Calculated properties

PBEsol gives V4Fe4CO (space group Pmmm) (remark: doubtful) a density of states N(E) averaged over approximately E_F ± 0.2 eV of 1.179 states/eV per atom, a degree of spin polarisation around E_F of -27.79 % and a highest spin magnetic moment among all atomic sites of 2.005 μB.

LDA gives lanthanum tristannide (space group Pm-3m) (constrained to the LaPb3 lattice) a density of states N(E) averaged over approximately E_F ± 0.2 eV of 0.706 states/eV per atom.

WC gives FeNi3Si2 (space group P-3m1) (at 12 GPa) a density of states N(E) averaged over approximately E_F ± 0.2 eV of 0.570 states/eV per atom, a degree of spin polarisation around E_F of -14.88 % and a highest spin magnetic moment among all atomic sites of 0.629 μB.

PBEsol gives La2CoZrO6 (space group P4/mmm) (remark: doubtful) a density of states N(E) averaged over approximately E_F ± 0.2 eV of 0.182 states/eV per atom, a degree of spin polarisation around E_F of -21.51 % and a highest spin magnetic moment among all atomic sites of 0.448 μB.

LDA predicts that Ga4N (space group P-43m) has a density of states N(E) averaged over approximately E_F ± 0.2 eV of 0.491 states/eV per atom.

rVV10 predicts that HgSiSe3 (space group Cm) (under 1.5 GPa) has a density of states N(E) averaged over approximately E_F ± 0.2 eV of 0.079 states/eV per atom.

LAK predicts that NbHfSTe3 (space group P3m1) (constrained to the NbReSTe3 lattice) has a density of states N(E) averaged over approximately E_F ± 0.2 eV of 0.658 states/eV per atom.

PBE gives rock-salt ScAs (space group Fm-3m) (-1% biaxial strain in the (001) plane) a density of states N(E) averaged over approximately E_F ± 0.2 eV of 0.135 states/eV per atom, a strain energy per atom of 2.944 meV atom⁻¹ and a half-trace of the in-plane stress tensor (compression negative) of -2.277 GPa.

LDA predicts that BeCdNF (space group P3m1) (at 5 GPa) has a density of states N(E) averaged over approximately E_F ± 0.2 eV of 0.209 states/eV per atom and a Fermi-surface average of v_F of 1.879 10⁵ m/s.

PBEsol predicts that D022 MoAl3 has a density of states N(E) averaged over approximately E_F ± 0.2 eV of 0.761 states/eV per atom, a Fermi-surface average of v_F of 3.113 10⁵ m/s, a second-order elastic constant C11 of 166.2 GPa, a second-order elastic constant C12 of 188.3 GPa, a second-order elastic constant C13 of 84.28 GPa and a second-order elastic constant C33 of 270.6 GPa.

PBEsol gives MoPd2NiGe2 (space group P-4m2) ((100)-plane biaxial strain: -2.4%, cell clamped out of plane) (remark: doubtful: the cells may differ in a second way, such as a distortion that only some of them made, so their differences needn't come from the stated change) a density of states N(E) averaged over approximately E_F ± 0.2 eV of 0.927 states/eV per atom and a strain energy per atom of 21.64 meV atom⁻¹.

LDA predicts that Mn2AlC2 (space group Cmmm) (constrained to the Mn2AlB2 lattice) has a density of states N(E) averaged over approximately E_F ± 0.2 eV of 0.582 states/eV per atom, a degree of spin polarisation around E_F of 16.19 % and a highest spin magnetic moment among all atomic sites of 1.339 μB.

PBEsol predicts that Zn2Mn2AsSb (space group P4mm) has a density of states N(E) averaged over approximately E_F ± 0.2 eV of 0.688 states/eV per atom, a degree of spin polarisation around E_F of 6.55 % and a highest spin magnetic moment among all atomic sites of 2.794 μB.

SCAN predicts that ZrTaSi2 (space group Pmmm) has a density of states N(E) averaged over approximately E_F ± 0.2 eV of 0.472 states/eV per atom and a Fermi-surface average of v_F of 6.266 10⁵ m/s.

PBE gives FeCo3B4 (space group Pm) (+1.5% [001] uniaxial strain, lateral dimensions fixed) a density of states N(E) averaged over approximately E_F ± 0.2 eV of 0.514 states/eV per atom, a degree of spin polarisation around E_F of -45.57 %, a highest spin magnetic moment among all atomic sites of 1.094 μB, a strain energy per atom of 2.134 meV atom⁻¹ and an axial stress under uniaxial loading (tensile positive) of 5.662 GPa.

PBEsol gives CuPbH3 (space group Pm-3m) a density of states N(E) averaged over approximately E_F ± 0.2 eV of 0.211 states/eV per atom.

PBE predicts that a 2D slab of titanium(IV) telluride has a density of states N(E) averaged over approximately E_F ± 0.2 eV of 0.476 states/eV per atom.

r2SCAN gives ordered FeS0.5Se0.5 (space group P-6m2) (under 4 GPa) a density of states N(E) averaged over approximately E_F ± 0.2 eV of 0.838 states/eV per atom and a Fermi-surface average of v_F of 2.802 10⁵ m/s.

LAK gives TiMoN (space group I-4m2) a density of states N(E) averaged over approximately E_F ± 0.2 eV of 0.445 states/eV per atom.

PBEsol gives Sc2PbSnO6 (space group P4/mmm) (remark: doubtful: two programs disagree under PBEsol) a density of states N(E) averaged over approximately E_F ± 0.2 eV of 0.867 states/eV per atom.

PBEsol predicts that Ni3Cu3Al2 (space group Pmm2) has a density of states N(E) averaged over approximately E_F ± 0.2 eV of 0.485 states/eV per atom.

r2SCAN gives Bi2RuFeO6 (space group P4/mmm) a density of states N(E) averaged over approximately E_F ± 0.2 eV of 0.239 states/eV per atom, a degree of spin polarisation around E_F of -58.69 % and a highest spin magnetic moment among all atomic sites of 3.983 μB.

PBE predicts that MoReTe4 (space group P-6m2) (under 1 GPa) has a density of states N(E) averaged over approximately E_F ± 0.2 eV of 0.533 states/eV per atom and a degree of spin polarisation around E_F of 33.88 %.

PBE gives Ag3CuIn2Sn2 (space group Pm) ((100) plane strained biaxially by +2.4%) a density of states N(E) averaged over approximately E_F ± 0.2 eV of 0.391 states/eV per atom and a half-trace of the in-plane stress tensor (compression negative) of 1.257 GPa.